Simulation summary

## ordered GaP0.5As0.5 (space group Cm), +1.6% uniaxial deformation along [001]
PBEsol results
hole effective mass (harmonic mean over directions): 0.166 m_e
energy relative to the unstrained structure: 1.682 meV per atom
uniaxial stress σ (positive in tension): 1.681 GPa

## ordered Ga0.5Al0.5P0.25As0.75 (space group P-4m2), under biaxial strain of +1% in the (001) plane
optB88-vdW results
hole effective mass (harmonic mean over directions): 0.220 m_e

## ordered InTe0.25Se0.25S0.5 (space group P3m1)
PBE+D3(BJ) results
remark: doubtful: the gap is so narrow that the bands may be inverted
hole effective mass (harmonic mean over directions): 0.252 m_e

## Ga3BAs4 (space group P-43m)
PBE+D3 results
hole effective mass (harmonic mean over directions): 0.099 m_e